| formula | symmetry | functional | result |
|---|---|---|---|
| rhombohedral Rb$_8$OBr$_3$Cl$_3$ | R-3m | r2SCAN + spin-orbit coupling | valence spin splitting 0.00 meV; valence spin splitting coefficient α 0.00 eV Å; conduction spin splitting 0.00 meV; conduction spin splitting coefficient α 0.00 eV Å |
| monoclinic K$_5$NaO$_3$ | C2/m | r2SCAN + spin-orbit coupling | valence spin splitting 0.00 meV; valence spin splitting coefficient α 0.00 eV Å; conduction spin splitting 0.00 meV; conduction spin splitting coefficient α 0.00 eV Å |
| trigonal CsAg$_3$SeS | P3m1 | r2SCAN + spin-orbit coupling | valence spin splitting 0.00 meV; conduction spin splitting 0.00 meV |
| orthorhombic CaLaGaO$_4$ | Pnma | r2SCAN + spin-orbit coupling | valence spin splitting 0.00 meV; valence spin splitting coefficient α 0.00 eV Å; conduction spin splitting 0.00 meV; conduction spin splitting coefficient α 0.00 eV Å |
| hexagonal LaHS | P6$_3$/mmc | r2SCAN + spin-orbit coupling | valence spin splitting 0.00 meV; valence spin splitting coefficient α 0.00 eV Å; conduction spin splitting 0.00 meV; conduction spin splitting coefficient α 0.00 eV Å |
| orthorhombic AcNpO$_5$ | Immm | r2SCAN + spin-orbit coupling | valence spin splitting 0.00 meV; valence spin splitting coefficient α 0.00 eV Å; conduction spin splitting 0.00 meV; conduction spin splitting coefficient α 0.00 eV Å |
| orthorhombic RbKSe$_3$ | Cmc2$_1$ | r2SCAN + spin-orbit coupling | valence spin splitting 8 meV; conduction spin splitting 0.00 meV |
| orthorhombic PbVO$_3$Cl | Pnma | r2SCAN + spin-orbit coupling | valence spin splitting 0.00 meV; valence spin splitting coefficient α 0.00 eV Å; conduction spin splitting 0.00 meV; conduction spin splitting coefficient α 0.00 eV Å |
| tetragonal NaMgBi | P4/nmm | r2SCAN + spin-orbit coupling | valence spin splitting 0.00 meV; valence spin splitting coefficient α 0.00 eV Å; conduction spin splitting 0.00 meV; conduction spin splitting coefficient α 0.00 eV Å |
| monoclinic CsCaVO$_4$ | P2$_1$/m | r2SCAN + spin-orbit coupling | valence spin splitting 0.00 meV; valence spin splitting coefficient α 0.00 eV Å; conduction spin splitting 0.00 meV; conduction spin splitting coefficient α 0.00 eV Å |
| monoclinic C$_8$H$_8$OS | P2$_1$/c | r2SCAN + spin-orbit coupling | valence spin splitting 0.00 meV; valence spin splitting coefficient α 0.00 eV Å; conduction spin splitting 0.00 meV; conduction spin splitting coefficient α 0.00 eV Å |
| C10H17N7O2 | P-1 | r2SCAN + spin-orbit coupling | valence spin splitting 0.00 meV; valence spin splitting coefficient α 0.00 eV Å; conduction spin splitting 0.00 meV; conduction spin splitting coefficient α 0.00 eV Å |
| orthorhombic LiTaO$_3$ | Cmcm | r2SCAN + spin-orbit coupling | valence spin splitting 0.00 meV; valence spin splitting coefficient α 0.00 eV Å; conduction spin splitting 0.00 meV; conduction spin splitting coefficient α 0.00 eV Å |
| elpasolite Cs$_2$KGaF$_6$ | - | r2SCAN + spin-orbit coupling | valence spin splitting 0.00 meV; valence spin splitting coefficient α 0.00 eV Å; conduction spin splitting 0.00 meV; conduction spin splitting coefficient α 0.00 eV Å |
| monoclinic C$_{13}$H$_{13}$NO$_2$ | P2$_1$ | r2SCAN + spin-orbit coupling | valence spin splitting 0.00 meV; conduction spin splitting 0.00 meV |
| triclinic C$_{10}$H$_{22}$N$_4$O$_8$ | P1 | r2SCAN + spin-orbit coupling | valence spin splitting 1 meV; conduction spin splitting 0.00 meV |
| triclinic Rb$_4$ZnSi$_2$O$_7$ | P-1 | r2SCAN + spin-orbit coupling | valence spin splitting 0.00 meV; valence spin splitting coefficient α 0.00 eV Å; conduction spin splitting 0.00 meV; conduction spin splitting coefficient α 0.00 eV Å |
| Cs2MgZn2Se4 | C2/m | r2SCAN + spin-orbit coupling | valence spin splitting 0.00 meV; valence spin splitting coefficient α 0.00 eV Å; conduction spin splitting 0.00 meV; conduction spin splitting coefficient α 0.00 eV Å |
| orthorhombic MoO$_3$ | Pna2$_1$ | r2SCAN + spin-orbit coupling | valence spin splitting 0.00 meV; conduction spin splitting 0.00 meV |
| orthorhombic CsCu$_2$Cl$_3$ | Cmcm | r2SCAN + spin-orbit coupling | valence spin splitting 0.00 meV; valence spin splitting coefficient α 0.00 eV Å; conduction spin splitting 0.00 meV; conduction spin splitting coefficient α 0.00 eV Å |
| RbPbInCl6 | P-31c | r2SCAN + spin-orbit coupling | valence spin splitting 0.00 meV; valence spin splitting coefficient α 0.00 eV Å; conduction spin splitting 0.00 meV; conduction spin splitting coefficient α 0.00 eV Å |
| monoclinic BaCaP$_4$O$_{12}$ | P2$_1$/c | r2SCAN + spin-orbit coupling | valence spin splitting 0.00 meV; valence spin splitting coefficient α 0.00 eV Å; conduction spin splitting 0.00 meV; conduction spin splitting coefficient α 0.00 eV Å |
| LaBiO2S | P21/m | r2SCAN + spin-orbit coupling | valence spin splitting 0.00 meV; valence spin splitting coefficient α 0.00 eV Å; conduction spin splitting 0.00 meV; conduction spin splitting coefficient α 0.00 eV Å |
| triclinic C$_{14}$H$_{18}$O$_{10}$S$_2$ | P-1 | r2SCAN + spin-orbit coupling | valence spin splitting 0.00 meV; valence spin splitting coefficient α 0.00 eV Å; conduction spin splitting 0.00 meV; conduction spin splitting coefficient α 0.00 eV Å |